Computed values

* P in place of one Ni atom in the top plane of the ferromagnetic Ni(111) surface: r2SCAN+rVV10 on rescaled rev-vdW-DF2 geometries (remark: the same calculation in rev-vdW-DF2 missed its lab check on pure metals) formation energy of substitutional P on the Ni site relative to PH3(g) − 3/2 H2(g) and ferromagnetic Ni(s) -1.96 eV, segregation energy relative to the equivalent site 4.0 Å below the surface (negative if this site is favored) -0.83 eV
* intermediate species in the vapor-phase ligand exchange of RuOF4 with AlCl3 producing RuOClF3 and AlCl2F, singlet, with both the old and the new bonds: ωB97X-D3(BJ) separation of the aluminum and fluorine atoms between which the reaction forms a bond 1.72 Å, Mayer bond order of the Al–F bond formed in the reaction 0.78
* low-density a-InGaZnO4 (ρ = 4.75 g/cm³), O atom (bonded to 3 In; 3.95 Å from the defect) at an O vacancy holding two H (charge +2; as one H on metal and a hydroxyl; the missing O was bonded to 1 Ga and 2 Zn; nearest metals Ga at 1.8 Å, Zn at 2.5 Å, Zn at 2.8 Å, In at 3.1 Å and Ga at 3.7 Å): r²SCAN (remark: such values missed their lab check; a learned potential made the glass) nuclear quadrupole coupling constant C_Q of ¹⁷O 4.83 MHz, asymmetry ηQ of the quadrupole coupling tensor 0.15
* gas-phase dissociation MoF5(SMe) → MoF5 + SMe: r2SCAN-D4//ωB97X-D3(BJ) (remark: not checked against measurements) bond dissociation energy D_0 1.73 eV
* a free-standing (100) film of 8 cation layers cut from polar orthorhombic (Pmn21) HfO2, indexed on a 3.4 × 5.1 × 3.8 Å cell, bare: HSE06 on r2SCAN+rVV10 geometries (remark: this method missed its lab check; the k-mesh can miss a band edge) ionisation potential from the bulk valence band maximum averaged over the two faces 6.41 eV
* gaseous FeCl(CO)2, name: dicarbonylchloroiron: B2GP-PLYP-D3(BJ)//ωB97X-D3(BJ) (remark: not checked against measurements; spin-contaminated) anion vertical detachment energy 2.40 eV
* layered Ruddlesden-Popper perovskite Sr5Ti4O13, (001) film at -0.5% biaxial strain, space group Ccce, the ideal Ruddlesden-Popper cell's axes a ≤ b: PBEsol on r2SCAN+rVV10 geometries (remark: not checked against measurements) average Born effective charge of O along the a axis -3.18 e, mean oxygen dynamical effective charge along the b axis -3.18 e, mean Born effective charge Z*cc of O -2.97 e
* amorphous SiO2 with 4.1 OH per nm², carrying the product of O-H* + Ru(tmm)(CO)3 → O-Ru(CO)3(tmm·H)*, reaction Ru(CO)3(tmm·H)* + H2 → RuH(CO)3* + tmm·H2, 1.45 nm² cell: r2SCAN+rVV10 (remark: one patch of a glass that a learned potential made; the slab has a lower form) Ru-H distance of the bond formed in the reaction, in the product geometry 1.61 Å
* bare Cu(111), reaction SiMe3(OMe) → C4H11OSi* + H* (by C-H scission; SiMe3(OMe) = methoxytrimethylsilane), 0.88 nm² cell, gas at 10 Pa: transition-state theory on optB88-vdW//r2SCAN+rVV10 (remark: r2SCAN+rVV10 missed its lab check on sticking probabilities; assumes that the H is carried off) log10(r_net / s⁻¹) per site at 150 °C, competing reactions neglected -9.4, log10(r_net / s⁻¹) per site at 250 °C, competing reactions neglected -7.8, log10(r_net / s⁻¹) per site at 350 °C, competing reactions neglected -6.6, log10(r_net / s⁻¹) per site at 450 °C, competing reactions neglected -5.8
* CH3CCCCH2(ads) → CH3CCCCH(ads) + H(ads) on the Mo(110) surface: r2SCAN+rVV10//rev-vdW-DF2 (remark: the same calculation in rev-vdW-DF2 missed its lab check) forward activation barrier from the adsorbed reactant 0.34 eV
* reaction Rh(EtCp)(chd)* → Rh(EtCp)* + chd* on Rh(111), chd: 1,3-cyclohexadiene: r2SCAN+rVV10//rev-vdW-DF2 (remark: the same calculation in rev-vdW-DF2 missed its lab check; a much lower path may exist; DFT didn't follow the whole path; the slab's lower magnetic state isn't used) forward activation barrier from the adsorbed reactant 2.16 eV, transition-state energy relative to the gas-phase reactant 0.25 eV
* beta-Ga2O3, carbon at the oxygen position (C_O), charge +1, spin 1/2, on the O site with 3 Ga at a mean 1.87 Å, about Cs symmetry, nucleus: Ga with 3 O at 1.83 to 1.91 Å and 1 C at 1.97 Å, 1.97 Å from the atom with the most spin, mean of 2 alike: HSE06 (remark: this charge is never the stable one) ⁶⁹Ga quadrupolar coupling constant CQ -33.3 MHz, asymmetry of the EFG tensor 0.60, Voronoi spin population of the atom 0.016 electrons, local p-channel spin population (PAW-sphere projection) 0.005 electrons, d contribution to the site's PAW-sphere spin magnetisation 0.009 electrons